DFT results

With DFT (LDA), we obtain for Ti3CN2 in C2/m (C2/m order) (remark: doubtful: it includes the strain energy of another functional's geometry) an energy relative to the C2/c ordering of 1.566 meV atom⁻¹.